First-principles data

Compound & Space group & Case & Functional & Remark & Substitution energy E_sub [eV] \\
\hline
AlPd3Sc2 & #164 & In incorporated on the Al sublattice, 1-in-8 replacement & r2SCAN+SOC & doubtful: it includes the strain energy of another functional's geometry & 0.27 \\
AgCl & R3m & Se substituting for Cl (site 2 of 4), 1 in 16 & AM05 & doubtful: it includes the strain energy of another functional's geometry & 1.47 \\
Cl4Cs2I2Pd & #139 & Rb incorporated on the Cs sublattice, 1-in-8 replacement & PBEsol & - & 0.23 \\
CaIn4MnS8 & #160 & Ti incorporated on the In sublattice (4-fold site), 1-in-8 replacement & r²SCAN & not the ground state & -0.96 \\
As4Ga3In2Sb & #22 & Zn incorporated on the In sublattice, 1-in-6 replacement & LDA & doubtful: it includes the strain energy of another functional's geometry & -0.02 \\
K2PbSe4Zr & #10 & P incorporated on the Se sublattice (6-fold site), 1-in-16 replacement & HSE06 & doubtful: it includes the strain energy of another functional's geometry & 2.10 \\
hexagonal B2Mg & - & Zr incorporated on the Mg sublattice, 1-in-24 replacement & SevenNet-l3i5 (machine-learned potential) & - & -2.66 \\
TiNb2Ga4 & I4/mmm & V substituting for Ti, 1 in 4 & PBEsol & - & 1.47 \\
Zr3IrRhAuZn3 & P3 & Ag substituting for Ir, 1 in 6 & r²SCAN & - & 1.79 \\
Cu2ZnGeTe4 & I-4 & Sn substituting for Zn, 1 in 4 & BEEF-vdW & doubtful: it includes the strain energy of another functional's geometry & 1.17 \\
Ni3Ta2 & #129 & Hf incorporated on the Ta sublattice (10-fold site), 1-in-16 replacement & PBEsol & - & -0.40 \\
LaMgSn2 & #121 & Cd incorporated on the Mg sublattice, 1-in-8 replacement & PET-OMat-S (machine-learned potential) & - & 0.21 \\
olivine-type CoO4P & - & Mg incorporated on the Co sublattice, 1-in-8 replacement & PBEsol & not the ground state & -4.29 \\
Rh4Y3Zr & #123 & Sr incorporated on the Y sublattice (14-fold site), 1-in-12 replacement & mBEEF & doubtful: it includes the strain energy of another functional's geometry & 1.64 \\
AsIn6P2Sb3 & #25 & Cd incorporated on the In sublattice (site 6 of 6), 1-in-12 replacement & PET-MAD-S 1.6 (machine-learned potential) & - & 0.50 \\
Al3Ga2In2N7 & #8 & Mg incorporated on the Al sublattice (site 3 of 3), 1-in-6 replacement & PET-OMat-S (machine-learned potential) & - & 2.37 \\
AgAl4Au3La2 & #21 & In incorporated on the Al sublattice (site 2 of 3), 1-in-12 replacement & PBEsol & - & 0.49 \\
GeSi11 & #146 & Sn incorporated on the Ge sublattice, 1-in-4 replacement & LDA & doubtful: it includes the strain energy of another functional's geometry & 0.45 \\
Ta5NbAs3P3 & P3m1 & S substituting for P (site 1 of 3), 1 in 9 & PET-MAD-S 1.6 (machine-learned potential) & - & 0.34 \\
orthorhombic BeN2Si & - & Mo incorporated on the Si sublattice, 1-in-8 replacement & r2SCAN+D3(BJ)-ATM & doubtful: it includes the strain energy of another functional's geometry & 4.98 \\
Al2Ca2Se5 & #164 & In incorporated on the Al sublattice, 1-in-8 replacement & HSE06+D3(BJ) & doubtful: it includes the strain energy of another functional's geometry & 0.67 \\
InMgS4Sc & #74 & As incorporated on the S sublattice (next to 1 In, 2 Mg and 1 Sc), 1-in-16 replacement & PBEsol & doubtful & 2.73 \\
Ta4Nb3V & P4/mmm & Pb substituting for Nb (14-fold site), 1 in 12 & r2SCAN-L & doubtful: it includes the strain energy of another functional's geometry & 0.77 \\
GeSb2Se2Te2 & #8 & I incorporated on the Te sublattice (next to 3 Ge and 3 Sb), 1-in-12 replacement & r2SCAN+rVV10 & - & 0.25 \\
B3Ru2 & #194 & Cr incorporated on the Ru sublattice, 1-in-16 replacement & MACE-MPA-0 (machine-learned potential) & - & 0.47 \\
4H-Ag & #194 & substitutional Li (site 2 of 2), 1-in-36 replacement & PET-OMat-S (machine-learned potential) & - & -0.63 \\
O4SrY2 & #227 & In incorporated on the Y sublattice, 1-in-8 replacement & r2SCAN+D3(BJ) & - & 5.26 \\
AuCZr2 & #194 & B incorporated on the C sublattice, 1-in-8 replacement & r²SCAN & - & 0.94 \\
AsNb8P7 & #38 & S incorporated on the P sublattice (site 4 of 5), 1-in-14 replacement & r2SCAN+rVV10 & - & -0.46 \\
AgBa2Sb4Zn3 & #21 & Sn incorporated on the Sb sublattice (site 1 of 3), 1-in-12 replacement & r²SCAN & - & 0.23 \\
zircon-type HfO4Si & - & Cu incorporated on the Hf sublattice, 1-in-8 replacement & SevenNet-0 (machine-learned potential) & doubtful & 13.02 \\
GeSbTe3 & - & P incorporated on the Sb sublattice in a sheet, 1-in-8 replacement & vdW-DF-cx & doubtful: it includes the strain energy of another functional's geometry & 0.70 \\